We ran r²SCAN+rVV10 on the reaction O-SiH2(NHtBu)* + NH3 → O-SiH(NH2)(NHtBu)* + H2 (co-reactant's ligand exchange; following O-H* + SiH2(NHtBu)2 → O-SiH2(NHtBu)* + tBuNH2; the grafted Si is bonded to one O of the surface) on (101) surface of α-cristobalite SiO2 with 4.9 Q³ silanols per nm² (periodic cell with a 1.63 nm² cross section) (remark: charges from the smooth valence density) and found that its QTAIM charge on the reacting O atom at the transition state is -1.47 e, its QTAIM charge on the reacting Si atom at the transition state is 3.01 e and its QTAIM charge on the reacting N atom at the transition state is -1.55 e.